compound & space group & theory & remark & lowest zone-centre optic mode frequency (negative when imaginary) [cm-1] \\
\hline
MoV₁₀ & C2/m, monoclinic & PET-MAD-S 1.6 (machine-learned potential) & - & 157.3 \\
CoF₂O₆S₂ & P3̄, trigonal & rVV10 & - & 105.1 \\
Sc6Ru5Sn & Immm & PBEsol & - & 92.76 \\
HfP₂Sc & I4₁/amd, tetragonal & PET-OMat-S (machine-learned potential) & - & 88.96 \\
La₄Pd₂Sn₅ & C2/m, monoclinic & PET-OMAD-S (machine-learned potential) & - & 57.49 \\
Co₅MoTi₆ & Immm, orthorhombic & r2SCAN & doubtful & 149.8 \\
O₇Ti₂V₂ & C2/m, monoclinic & PBEsol & - & 80.94 \\
InTi₈ & I4/mmm, tetragonal & PBEsol & - & 112.4 \\
S₃Sc₆Se₂ & C2/m, monoclinic & PET-MAD-S 1.6 (machine-learned potential) & - & 109.0 \\
F₆Mn₂Sr & C2/m, monoclinic & CHGNet 0.3.0 (machine-learned potential) & not the ground state & 36.50 \\
C₂Hf₄N₃Ti & Immm, orthorhombic & PBEsol & - & 114.3 \\
PdSbSr & I4₁md, tetragonal & SevenNet-l3i5 (machine-learned potential) & - & 44.94 \\